Simulation summary

cubic Ti4Pd3PtGe4 (titanium palladium platinum germanide) [P-43m, #215] by PET-OMat-S (machine-learned potential) → E_form -0.7 eV per atom
trigonal Al3BN3P [P3m1, #156] by PET-OMAD-S (machine-learned potential) → average κL at 300 K 184.8 W/(m·K), basal-plane (⊥ c) lattice thermal conductivity at T = 300 K 216.2 W/(m·K), c-axis lattice thermal conductivity at 300 K 121.9 W/(m·K), directionally averaged lattice thermal conductivity at 300 K without isotope scattering 187.1 W/(m·K)
tetragonal Cs2AsBr5 [I4mm, #107] by BLYP → B0 6 GPa
orthorhombic SiGeO4 [C2221, #20] by HSE (remark: doubtful: it includes the strain energy of another functional's geometry) → ΔE_mix vs. P41212 SiO2 and P41212 GeO2 10.52 meV atom⁻¹
CdHgZn2Te2Se2 [P2] by vdW-DF-cx → highest Γ-point phonon frequency of the simulation cell 210.9 1/cm
tetragonal KCaAs (potassium calcium arsenide) [P4/nmm, #129] by GGA-PBEsol (remark: doubtful) → mh* (harmonic average over directions) 1.649 m_e
In2NAs [P-4m2], -1.6% biaxial strain in the (001) plane by DFT-LDA → mean atomic volume 21 Å³ per atom
orthorhombic Ag-Zr-Zn-Sn compound AgZrZnSn [Pmmm, #47], on the lattice of MgZrZnSn by HSEsol → calculated VBM–CBM gap 0.0 eV
orthorhombic Mg-Ir-Zn compound MgIrZn [Imma, #74] by GGA-PBEsol → ρ(300 K) 19 μΩ·cm
Y3AgGa2 [P4/mmm] by PET-OMat-S (machine-learned potential) → mean atomic volume 23 Å³ per atom
monoclinic In5Ga3N8 (indium gallium nitride) [Cm, #8] by PET-OMAD-S (machine-learned potential) → E_form -0.2 eV per atom
In3Ga2As4Sb [R3m] by GGA-PBEsol → B0 55 GPa
cubic Pd-In compound Pd3In [Pm-3m, #221], +1.6% uniaxial strain along [110], other dimensions held by GGA-PBEsol → N(E) within ~0.2 eV of EF 0.839 states/eV per atom, ⟨vF⟩ 3.453 10⁵ m/s, E_strain 3.052 meV atom⁻¹, applied uniaxial stress (σ > 0 for tension) 3.750 GPa
tetragonal Cs-Ba-Sr-Bi compound Cs4BaSr3Bi4 [I-42m, #121] by GGA-PBEsol (remark: doubtful) → average high-frequency dielectric constant 7.157, n∞ (orientational average) 2.675
trigonal Sc3N2 (scandium nitride) [P-3m1, #164] by GGA-PBEsol → calculated VBM–CBM gap 0.0 eV
monoclinic Li3BrICl [Cc, #9], +1.5% biaxial strain in the (100) plane by HSE → calculated VBM–CBM gap 5.5 eV